Calculated properties

## trigonal Ti$_3$S$_2$Se$_3$Te (P3m1)
r2SCAN+rVV10 results
volume: 22 Å³ per atom

## tetragonal SnPtPd$_2$ (P4/mmm), under biaxial strain of -4.5% in the (001) plane
LAK results
density of states within about 0.2 eV of the Fermi level: 0.187 states/eV per atom
mean Fermi velocity: 3.573 10⁵ m/s
energy relative to the unstrained cell: 56.76 meV/atom
mean in-plane stress, positive in tension: -13.22 GPa

## tetragonal GeHf$_2$SiSb$_2$ (P-4m2)
PET-OMat-S (machine-learned potential) results
elastic constant C44: 69.74 GPa
Poisson's ratio (Hill average): 0.246
longitudinal speed of sound in a polycrystal: 4.414 km/s
transverse speed of sound in a polycrystal: 2.562 km/s
elastic Debye temperature: 309.4 K

## CaAg2Te2 (P-3m1)
DFT-r2SCAN results
volume: 28 Å³ per atom